Computed values

aqueous reaction of H3PO4 with B(OH)F-OSi(OH)3 (a model cluster for borosilicate glass) that breaks the B–O bond, plus 3 explicit H2O, etchant conc. 1 M, proceeding associatively by PBE0-D3(BJ)/SMD//B3LYP-D4 (remark: this method missed its lab check) -> ΔG of the reactant complex vs. separated reactants (25 °C) 2.6 kJ/mol, relative free energy at 25 °C of the adduct formed as the second intermediate, with the sum of the isolated reactants set to zero 20.2 kJ/mol
clean GaSb(110), etch step (*Br)(*Sb)GaBr2 → the surface without it + GaBr3(g) (GaBr3 leaving; once the site has reacted with 3 Br2), 1.58 nm² supercell by r²SCAN+rVV10 (remark: not checked against measurements; other bonds change too) -> reaction energy including product desorption 0.66 eV